Simulation summary

[LAK with a full core hole on r²SCAN geometries] low-density amorphous InGaZnO4 (5.53 g/cm³), O atom (of a hydroxyl; neighbours Zn at 1.96 Å (which has 5 O), Ga at 2.10 Å (5 O), Zn at 2.40 Å (5 O); H at 0.973 Å; 0.97 Å from the defect) at interstitial H (charge +1; as a hydroxyl; nearest metals Zn at 2.4 Å, Ga at 2.7 Å, Zn at 2.8 Å, Ga at 2.8 Å and Zn at 2.9 Å) (remark: such values missed their lab check; a learned potential made the glass): defect-induced shift of the same atom's O K-edge onset = 1.41 eV, O K-edge XAS centroid shift vs. the same atom in the defect-free structure = 0.45 eV